{"formula": "underdense amorphous InGaZnO4 of density 5.24 g/cm³", "case": "Ga atom (neighbours O at 1.82, 1.85 and 1.93 Å; H at 1.55 Å; nearest metal In at 3.00 Å; 1.55 Å from the defect) at an O vacancy holding two H (charge 0; as two H on metals; the missing O was bonded to 2 Ga and 1 Zn; nearest metals Ga at 1.9 Å, Zn at 2.1 Å, Ga at 2.2 Å, In at 3.4 Å and Ga at 3.7 Å)", "xc": "HSE06 ΔSCF on r²SCAN geometries", "remark": "not checked against measurements; a learned potential made the glass", "core-electron binding energy shift ΔCEBE of Ga 2p from the Ga mean in the defect-free film [eV]": 0.24}
{"formula": "OH-terminated α-cristobalite SiO2(101) bearing 4.9 single Si–OH groups per square nanometer", "case": "F atom (in ClF2; bonded to Cl; F-Cl 1.64 Å) of reacted ClF3 (split into ClF2HO (with OH from the slab, with no bond to the surface) and F (on Si)), at a coverage of 0.61/nm²", "xc": "r²SCAN+rVV10", "remark": "other products may be lower", "z coordinate relative to the highest non-hydrogen atom of the slab without adsorbate [Å]": 3.6}